Crystal; Space group; Theory; Remark; Energy of mixing from Ti3In and Ta3In in the P4/mmm structure [meV/atom]
Ta3Ti3In2; I4mm; LDA; doubtful: it includes the strain energy of another functional's geometry; 71.08